[PBEsol + Landauer transport] Zn substituting for Al at the Σ3 (111)[1-10] symmetric tilt grain boundary in CsCl-type NiAl, 7.04 solute atoms per nm² (remark: the same calculation in r2SCAN missed its lab check on pure metals' clean boundaries; the solute hardly binds there; the solute's site lies off the boundary plane; may not be converged): segregation-induced change in GB specific resistance = 0.187 fΩ m², specific resistance = 0.866 fΩ m², mean electron reflection probability = 48.4 %, conductance per area from the Landauer formula = 0.5590 ×10¹⁵ S/m²